{"compound": "Tl4La3CeS8", "space_group": "R-3m", "method": "r2SCAN+rVV10", "formation energy [eV/atom]": -1.72}
{"compound": "BaAgAlSn2", "space_group": "I-4m2", "method": "r²SCAN", "unscreened intraband plasma energy [eV]": 2.90, "minimum principal-axis bare plasma energy ħω_p,min [eV]": 2.40, "energy of the lowest plasmon mode [eV]": 11.64, "opaque-surface solar absorptance α_sol [%]": 44, "visible light transmission (VLT) through a 10 nm film [%]": 19, "width of the hyperbolic frequency range [eV]": 0.00}
{"compound": "Cu3Ag2Au4", "space_group": "C2/m", "method": "r²SCAN", "mean atoms-in-molecules (AIM) basin volume for Cu [Å3]": 11.7, "mean atoms-in-molecules (AIM) basin volume for Ag [Å3]": 15.3, "mean atoms-in-molecules (AIM) basin volume for Au [Å3]": 18.5}
{"compound": "MgTe", "space_group": "P6_3/mmc", "method": "r2SCAN+rVV10", "modulus of rigidity [GPa]": 29.6, "Young modulus [GPa]": 74.6, "Poisson's ratio": 0.26, "density [g/cm³]": 4.85, "bulk modulus [GPa]": 51.8, "A_U": 0.05, "experiment": "MgTe (wurtzite, P63mc): density 3.85 g/cm³"}
{"compound": "Sr2Pd2As", "space_group": "C2/m", "method": "r2SCAN+rVV10", "unscreened intraband plasma energy [eV]": 2.31, "minimum principal-axis bare plasma energy ħω_p,min [eV]": 1.00, "energy of the lowest plasmon mode [eV]": 10.92, "opaque-surface solar absorptance α_sol [%]": 52, "visible light transmission (VLT) through a 10 nm film [%]": 37, "width of the hyperbolic frequency range [eV]": 0.06}
{"compound": "Pb4SiO4Br4", "space_group": "P21/c", "method": "r²SCAN", "calculated E_gap [eV]": 3.55}
{"compound": "Ag2SeO4", "space_group": "I-42m", "method": "r²SCAN", "energy above the ground-state hull [meV/atom]": 29, "E_coh per atom [eV/atom]": 3.31, "density [g/cm³]": 5.34}
{"compound": "TaNb12Sn3", "space_group": "Pmmm", "method": "r²SCAN", "formation energy [eV/atom]": -0.20}
{"compound": "Ti6Nb2Al", "space_group": "C2/m", "method": "r²SCAN", "density of states at the Fermi level [per eV per atom]": 0.99}
{"compound": "Ba2Pt4AuAs3", "space_group": "P-4m2", "method": "r²SCAN", "average Bader charge of Ba [e]": 1.34, "average Bader charge of Pt [e]": -0.57, "average Bader charge of Au [e]": -0.30, "average Bader charge of As [e]": -0.03}
{"compound": "Sr8ZnSn2", "space_group": "C2/m", "method": "r²SCAN", "formation energy [eV/atom]": -0.39}
{"compound": "Li3Y2BiSe6", "space_group": "C2/m", "method": "r²SCAN", "energy above the ground-state hull [meV/atom]": 4, "E_coh per atom [eV/atom]": 4.11, "density [g/cm³]": 5.17, "formation energy with SOC [eV/atom]": -1.549}
{"compound": "TiFeCo6", "space_group": "P4/mmm", "method": "r²SCAN", "width of the hyperbolic frequency range [eV]": 0.00, "⟨ε_2^inter⟩ (800–2500 nm)": 53}
{"compound": "Cs2NaAlSb2", "space_group": "Ibam", "method": "r2SCAN+rVV10", "K/G": 2.03, "longitudinal wave velocity [km/s]": 2.75, "transverse speed of sound [km/s]": 1.50, "v_m [km/s]": 1.67, "T_D [K]": 150, "minimum lattice thermal conductivity κ_min [W m-1 K-1]": 0.29}
{"compound": "YPd4Ge", "space_group": "Pmma", "method": "r²SCAN", "width of the hyperbolic frequency range [eV]": 0.00, "⟨ε_2^inter⟩ (800–2500 nm)": 38}
{"compound": "LaY2Al2", "space_group": "P4/mbm", "method": "r²SCAN", "La 5d PDOS at E_F (states/eV/La atom)": 1.16, "La 4f PDOS at E_F (states/eV/La atom)": 0.10, "Y 4d PDOS at E_F (states/eV/Y atom)": 1.01, "Al 3p PDOS at E_F (states/eV/Al atom)": 0.34}
{"compound": "Sr5Si2P", "space_group": "I4/mcm", "method": "r²SCAN", "slope of ln(magnetic moment) vs. ln(volume)": -0.12, "bulk modulus [GPa]": 36.2}
{"compound": "Y5In6", "space_group": "Immm", "method": "r²SCAN", "formation energy [eV/atom]": -0.52}
{"compound": "SrGa2O4", "space_group": "P2_1", "method": "r²SCAN", "hole mass 2° off [10−1] [m_0]": 4.4, "hole mass 28° off [101] [m_0]": 8.0, "m*_h,b [m_0]": 8.6}
{"compound": "C8H9N3O2", "space_group": "P-1", "method": "r2SCAN+rVV10 shifted to the HSE06 gap", "real part of the refractive index at 589 nm with the electric field 28° off the a axis": 1.52, "refractive index at 589 nm approximately along c*": 1.89, "refractive index for 589 nm light polarised at an angle of 17° to the b-axis": 2.05}
{"compound": "BiSF", "space_group": "P3m1", "method": "r2SCAN+rVV10", "mean atoms-in-molecules (AIM) basin volume for Bi [Å3]": 20.3, "mean atoms-in-molecules (AIM) basin volume for S [Å3]": 27.1, "mean atoms-in-molecules (AIM) basin volume for F [Å3]": 12.7}
{"compound": "RhPt7B3", "space_group": "Cm", "method": "r²SCAN", "ε_2 at 0.5 eV excluding the intraband (Drude) term": 73, "ε_2 at 0.75 eV excluding the intraband (Drude) term": 57, "ε_2 at 1 eV excluding the intraband (Drude) term": 44, "ε_2 at 1.25 eV excluding the intraband (Drude) term": 33, "ε_2 at 1.5 eV excluding the intraband (Drude) term": 25, "ε_2 at 2 eV excluding the intraband (Drude) term": 18}
{"compound": "Tl5NpS4", "space_group": "C2/m", "method": "r2SCAN+rVV10", "saturation magnetization [T]": 0.16, "spin polarization at the Fermi level [%]": 49}
{"compound": "Li3BaP2", "space_group": "C2/m", "method": "r²SCAN", "mean atoms-in-molecules (AIM) basin volume for Li [Å3]": 3.8, "mean atoms-in-molecules (AIM) basin volume for Ba [Å3]": 27.9, "mean atoms-in-molecules (AIM) basin volume for P [Å3]": 39.5}